DFT results

Crystal & Space group & Case & Functional & Remark & Result \\
\hline
ordered In2Se0.5S2.5 & Pmmn, No. 59 & - & HSE06 with spin–orbit coupling & - & Seebeck coefficient Sa of the undoped material at 900 K -707 μV K⁻¹; Seebeck coefficient along b at zero doping and T = 900 K -445 μV K⁻¹; intrinsic c-axis thermopower at 900 K -583 μV K⁻¹ \\
HfTiN2 & P4/mmm & - & PBEsol with spin–orbit coupling & - & ρ(300 K) 19.0 uOhm cm \\
MnSiN2 & Pna2_1, No. 33 & - & r2SCAN meta-GGA & - & 1D u_rms(Mn) at 298 K 0.073 Å; 1D u_rms(Si) at 298 K 0.055 Å; 1D u_rms(N) at 298 K 0.065 Å \\
In2BaTe4 & Cccm, No. 66 & positive charge carriers (holes) & r²SCAN with spin–orbit coupling & The undoped crystal's own electrons and holes change the coefficient by 10 μV/K or more up to 10¹⁸ per cm³ at 900 K, and the second set's often at heavier doping and lower temperature too. Those values hang on the gap, and on giving electrons and holes the same relaxation time. r2SCAN usually makes a gap too narrow. HSE06 gives these bands a gap of 1.40 eV & (S²σ/τ)_max at T = 300 K 8.1 ×10¹⁰ W/(m K² s); (S²σ/τ)_max at T = 600 K 19 ×10¹⁰ W/(m K² s); (S²σ/τ)_max at T = 900 K 28 ×10¹⁰ W/(m K² s) \\
SnMg2SiP4 & I-4, No. 82 & - & r2SCAN meta-GGA & - & 1D u_rms(Mg) at 0 K 0.060 Å; 1D u_rms(Sn) at 0 K 0.038 Å; 1D u_rms(Si) at 0 K 0.049 Å; 1D u_rms(P) at 0 K 0.051 Å \\
CuBa2O2I & P2_1/m, No. 11 & - & r²SCAN+rVV10 & without LO-TO splitting & highest-frequency Γ mode without LO–TO splitting 665 cm⁻¹ \\
CsCrP2S7 & C2 & - & r²SCAN and HSE06 & signs depend on the cell's orientation & e14 coefficient -0.05 C/m²; e16 coefficient 0.06 C/m²; e21 coefficient -0.06 C/m²; e22 coefficient 0.07 C/m²; e23 coefficient 0.04 C/m²; e25 coefficient -0.18 C/m² \\
Al2CaAs2O7 & R32, No. 155 & - & r2SCAN meta-GGA & - & temperature coefficient of the valence band edge at 300 K (fixed lattice) 0.61 meV/K; shift of the valence band top due to zero-point vibrations in a fixed cell 452 meV; fixed-lattice ΔE_VBM(300 K) 578 meV \\
NiSrF6 & R-3m, No. 166 & negative charge carriers (e⁻) & r²SCAN+U with spin–orbit coupling & - & thermoelectric power at 900 K and a carrier density of 1e+18 cm⁻³ -892 μV K⁻¹; thermoelectric power at 900 K and a carrier density of 1e+19 cm⁻³ -693 μV K⁻¹; thermoelectric power at 900 K and a carrier density of 1e+20 cm⁻³ -495 μV K⁻¹; thermoelectric power at 900 K and a carrier density of 1e+21 cm⁻³ -295 μV K⁻¹ \\
PdSrTeO6 & P312, No. 149 & positive charge carriers (holes) & HSE06 with spin–orbit coupling & - & thermoelectric power at 600 K and a carrier density of 1e+18 cm⁻³ 752 μV K⁻¹; thermoelectric power at 600 K and a carrier density of 1e+19 cm⁻³ 553 μV K⁻¹; thermoelectric power at 600 K and a carrier density of 1e+20 cm⁻³ 358 μV K⁻¹; thermoelectric power at 600 K and a carrier density of 1e+21 cm⁻³ 178 μV K⁻¹ \\
SrBiO3 & P21/c & - & r2SCAN meta-GGA & - & square root of the a-axis mean-square displacement of Sr at 298 K 0.096 Å; r.m.s. amplitude of vibration of strontium parallel to the b axis at 298 K 0.091 Å; rms thermal displacement of Sr atoms parallel to c at 298 K 0.099 Å; square root of the a-axis mean-square displacement of Bi at 298 K 0.073 Å; r.m.s. amplitude of vibration of bismuth parallel to the b axis at 298 K 0.069 Å; rms thermal displacement of Bi atoms parallel to c at 298 K 0.072 Å \\
trirutile Ta2CuO6 & - & - & r2SCAN meta-GGA & has imaginary modes & largest imaginary phonon frequency -256 cm⁻¹; phonon cutoff frequency 911 cm⁻¹ \\
Y4N2S3 & C2/m, No. 12 & - & r2SCAN meta-GGA & - & mass-specific isochoric heat capacity at 298 K 0.403 kJ/(kg K) \\
Mg2C & Fm-3m, No. 225 & positive charge carriers (holes) & r²SCAN with spin–orbit coupling & The undoped crystal's own electrons and holes change the coefficient by 10 μV/K or more up to 10¹⁸ per cm³ at 900 K, and the second set's often at heavier doping and lower temperature too. Those values hang on the gap, and on giving electrons and holes the same relaxation time. r2SCAN usually makes a gap too narrow. HSE06 gives these bands a gap of 1.39 eV & thermoelectric power at 900 K and a carrier density of 1e+18 cm⁻³ 572 μV K⁻¹; thermoelectric power at 900 K and a carrier density of 1e+19 cm⁻³ 616 μV K⁻¹; thermoelectric power at 900 K and a carrier density of 1e+20 cm⁻³ 421 μV K⁻¹; thermoelectric power at 900 K and a carrier density of 1e+21 cm⁻³ 228 μV K⁻¹ \\
TiMgAg2S4 & I-4, No. 82 & - & r2SCAN meta-GGA & - & centroid of the Ag-projected phonon DOS 66 cm⁻¹; centroid of the Mg-projected phonon DOS 246 cm⁻¹; centroid of the Ti-projected phonon DOS 270 cm⁻¹; centroid of the S-projected phonon DOS 237 cm⁻¹ \\
Ba3HfTi2O9 & P-3m1 & - & r2SCAN meta-GGA & - & ΔHf -3.48 eV per atom \\